Computed values

formula  space group  system  theory  remark  log10 N self-diffusivity (or upper limit) in MD simulations with a universal machine-learned force field at T = 2000 K and 2% N-site vacancy concentration [cm²/s]
Hf$_{3}$N  R$\bar{3}$c  element: N, temperature: 2000, vacancies: 2  PET-MAD, by classical dynamics  an upper limit  -7.85